First-principles data

Crystal, Symmetry, Theory, Remark, Formation energy [eV per atom]
Sc₂PI₃, P4/mmm, r2SCAN, doubtful: it includes the strain energy of another functional's geometry, -1.14
WMoSe4, P-6m2, LDA, -, -0.67